DFT results

According to HSE06+D3(BJ), BiSe2 (P-1) has a calculated band-gap energy of 1.0 eV. At the HSE06 hybrid DFT level, MnPd₆Ta (#187) shows a calculated band-gap energy of 0.0 eV. According to optB88-vdW, Au₃Ni₅Sn₄Zr₄ (#215) has a calculated band-gap energy of 0.0 eV. According to rMGGAC, BSb (P42/mnm) has a calculated band-gap energy of 0.9 eV. Experiment gives unstrained CdTe (F-43m) a band gap of 1.45 eV (bulk). At the HSE06 hybrid DFT level, B1 cadmium telluride (under biaxial strain of +1.5% in the (110) plane) shows a calculated band-gap energy of 0.0 eV. Experiment gives GeTe2 (phase not stated) an optical gap of 0.82 eV (film, annealed at 100 °C, partly crystallised, Tauc plot). At the DFT (PBEsol) level, germanium ditelluride (GeTe₂) (#205) (using the PbTe₂ cell parameters) (remark: doubtful: the gap is so narrow that the bands may be crossed or inverted) shows a calculated band-gap energy of 0.1 eV. At the DFT (PBEsol) level, Cd₆MgS₈Zn (#111) shows a calculated band-gap energy of 1.4 eV. According to GW (G0W0@HSE06), Al₆AsP₃Sb₂ (#156) has a calculated band-gap energy of 1.2 eV.